According to r²SCAN with HSE06 band edges, the Cl(O) defect in K2Ge(IO3)6 (R-3) (site 18f at 0.05 0.57 0.36) (remark: further charges may be stable) has a zero-phonon line for hole capture in charge state -1 of 2.86 eV, a relaxation energy for hole capture in charge state -1 of 1.03 eV, an avg. phonon energy (h⁺ capture at q = -1) of 42 meV, a lower bound on the HR factor for hole capture at charge -1 of 24.5, a classical barrier for nonradiative hole capture in charge state -1 of 0.81 eV and a peak emission energy E_em for hole capture at charge -1 (if radiative) of 1.83 eV. According to r2SCAN, the (H(i)–O(N)) defect complex in sinoite (disilicon dinitride oxide) (remark: the host may rearrange around O_N–H_i(-2)) has a pairing energy for O(N)⁻¹ + H(i)⁻¹ ⇌ (O(N)-H(i))⁻² (positive if bound) of 0.37 eV. At the DD-RSH-CAM level, the Hf(Li) defect in ferroelectric lithium metatantalate shows a luminescence band width at room temperature for capture of a hole by the defect with charge +2 of 0.68 eV. According to PBE0, the (Nb(Hf)–Mg(Hf)) defect complex in monoclinic hafnium dioxide (P2_1/c) (remark: the host may rearrange around Mg_Hf–Nb_Hf(+1)) has a pairing energy for Mg(Hf)⁰ + Nb(Hf)⁺¹ ⇌ (Mg(Hf)-Nb(Hf))⁺¹ (positive if bound) of 0.24 eV. According to r²SCAN with HSE06 band edges, the Cl(O) defect in Sr2Zr7O16 (R-3) (site 18f at 0.01 0.28 0.96, in the growth that favours it most) has a formation energy ΔE_f with the Fermi level at the center of the bandgap of 1.02 eV. According to r2SCAN, the (10-10) face of Sr3Al2NbO9 (P-3m1) (terminated by a half layer of O over SrAlO, 2 O and SrNbO) has an outward shift δz of outer O atoms with respect to mid-slab of 0.20 Å. According to PBE0, the Be(B) defect in hexagonal boron nitride has an acceptor level (0/-1) above E_v of 1.04 eV. In experiments on BN (zinc blende, F-43m), the defect level above the valence band is 0.3 eV (for Be, acceptor, activation energy, electrical measurements). At the r²SCAN+U level, a statistically disordered mixed crystal of Ca0.125Y0.875VO3 (Pnma) shows an energy of mixing of 0.4 meV atom⁻¹, a mixing enthalpy interaction parameter of 0.018 eV per shared site, a net spin magnetization of 0.38 μB per atom, a density of 5.38 g/cm³ and a departure of the cell volume from Vegard's law (positive if larger) of -0.1 %. At the HSE06 level, the (100) surface of TiGeVO6 (P42nm) (ending in 3 O over TiGeV, from the bulk band edges) shows an EA of 5.33 eV. At the r2SCAN level, the (10-11) face of NiCuSb2 (P-3m1) (terminated by a half layer of Ni over Sb) shows an outward shift δz of outer Ni atoms with respect to mid-slab of -0.52 Å. At the r²SCAN with HSE06 band edges level, Pm on Na's site in NaNdTiO4 (P4/nmm) (in the growth that favours it most) (remark: further charges may be stable; The perfect crystal gains by a distortion that a defect or a carrier set off in another calculation, so it is probably unstable at 0 K, and these numbers are for the undistorted form) shows a formation energy ΔE_f with the Fermi level at the center of the bandgap of -3.02 eV. According to r2SCAN, the (010) face of Ni3PdSi4 (Pmm2) (terminated by a half layer of PdSi over NiSi) has an outward shift δz of outer Si atoms with respect to mid-slab of -0.19 Å and an outward shift δz of outer Pd atoms with respect to mid-slab of -0.12 Å.